## GaAl₄P₅ (space group #44)
PET-MAD-S 1.6 (machine-learned potential) results
Debye temperature (elastic): 509.6 K

## Sr2MgZn (space group R3m)
PBEsol results
Debye temperature (elastic): 124.9 K

## Sr₂SiO₄ (space group #70)
PBE0+SOC results
Debye temperature (elastic): 382.7 K

## Pd₃PtSi₂ (space group #122)
MACE-MPA-0 (machine-learned potential) results
Debye temperature (elastic): 288.2 K